bare Ru(0001), band of the C-O stretch of CO bonded to W (the higher in wavenumber of 2 such; one mode per cell) at the reacting site after the step W(CO)5* → W(CO)4* + CO* (earlier: W(CO)6 dissociates at its bond to CO), 1.0 nm² cell by rev-vdW-DF2 (remark: the product may have lower forms) → avg. bond length (stretching bonds) 1.153 angstrom
OH/H-terminated Ge(100)-(2×1) (one of each per dimer, all OH on the same side of the dimer row), band of the N-C stretch of CH2 bonded to C and N (mixed with the C-C stretch of CH3 bonded to C; rock of CH3 bonded to C; 2 modes per cell) at the reacting site after the step O-H* + Hf(NEtMe)4 → O-Hf(NEtMe)3* + HNEtMe, simulation cell of 1.3 nm² by DFT (PBEsol) (remark: the product may have lower forms) → avg. bond length (stretching bonds) 1.454 angstrom
low-cristobalite SiO2(101) (single-silanol coverage: 4.9 nm⁻²), band of the O-H stretch of weakly hydrogen-bonded OH bonded to Si (the lower in wavenumber of 2 such; one mode per cell) at the reacting site after the step O-SiMe3* + [AlMe2(OiPr)]2 → O-Al2Me3(OiPr)2* + SiMe4 (earlier: SiMe3(NMe2) binds at O-H and loses NMe2 as HNMe2), simulation cell of 1.6 nm² by r2SCAN+rVV10 (remark: the product may have lower forms) → avg. bond length (stretching bonds) 0.966 angstrom, interatomic force constant along the bond axis, from the Cartesian Hessian 47.0 eV/Å², H-bond contact distance between H and C 2.49 angstrom
amorphous InGaZnO4 surface carrying 6.9 × 10¹⁴ OH/cm², band of the Ga-O stretch of OH bonded to Ga (the lower in wavenumber of 2 such; one mode per cell) at the reacting site before the step O-GaMe2* + H2O → O-GaMe(OH)* + CH4 (earlier: GaMe3 binds at O-H and loses Me as CH4), simulation cell of 1.2 nm² by r2SCAN+rVV10 (remark: one small patch, and a learned potential made the glass) → avg. bond length (stretching bonds) 1.821 angstrom, interatomic force constant along the bond axis, from the Cartesian Hessian 16.8 eV/Å²